First-principles data

formula	system	theory	remark	Hf 4f7/2 core-level binding energy (CLBE, from the surface's pre-adsorption vacuum level, aligned to one measured peak) [eV]
pristine surface of amorphous HfO₂	surface Hf atom (bonded to 5 O, and to S of the adsorbate; 1.7 Å below the adsorbate-free surface's top heavy atom) beside reacted H2S (split into SH (on Hf) and H (on O)), surface coverage 0.84 nm⁻²	HSE06 ΔSCF on r2SCAN+rVV10 geometries	its lab check passed, but had no case like this; one small patch, and a learned potential made the glass; its calibration, in a metal, may not carry over; other products may be lower; less sure for a transition metal in a compound	21.78